DFT results

compound & case & method & d_Si–O (newly formed bond, final state) [angstrom] \\
\hline
α-cristobalite SiO$_2$(101) at a hydroxyl coverage of 4.9 nm⁻² (one OH per silanol Si) & reaction O-H* + Si2Cl6 → O-SiCl3* + SiHCl3 (first ligand exchange; SiCl3 = trichlorosilyl), computational cell spanning 1.63 nm^2 & r2SCAN+rVV10 & 1.59 \\